Computed values

formula; space group; case; functional; remark; result
RbVI3; P63/mmc; -; PBEsol+DMFT; not the ground state; "largest lasting moment of a d shell in the paramagnet 3.003 μB; largest instantaneous moment of a d shell 3.091 μB"
orthorhombic PdNi₃Si₄; Amm2, orthorhombic; +2% biaxial strain in the (100) plane; SevenNet-0 (machine-learned potential); -; "energy relative to the unstrained cell 3.473 meV/atom; mean in-plane stress, positive in tension 2.095 GPa"
monoclinic Zr₂SSe₂Te; Pm, monoclinic; +1.6% uniaxial strain along [001]; HSE06+D3(BJ); -; volume 24.9 Å³ per atom
triclinic W₂SeS₂Te; P1, triclinic; -; r2SCAN+D3(BJ); -; "hole mass (harmonic mean over directions) 0.876 m_e; highest zone-centre vibration of the computed cell 403.8 cm⁻¹; energy of mixing from W2S3Te and W2Se3Te in the Cm structure 4.679 meV/atom"
cubic Rb₃OI; Pm3̄m, cubic; -; SevenNet-0 (machine-learned potential); -; lowest optical phonon at the zone centre (negative if imaginary) 17.12 cm⁻¹
HgTl2PbBr4; C2/m; -1.5% biaxial strain in the (010) plane; DFT (r2SCAN); -; volume 34.1 Å³ per atom
Ga2Al2PSbAs2; Fmm2; -; WC; -; formation energy -0.33 eV per atom
Ga2Al2BP5; R3m; +0.5% biaxial strain in the (10-10) plane; DFT (r2SCAN); doubtful; "mean electronic relative permittivity 8.716; long-wavelength refractive index (mean over directions) 2.952"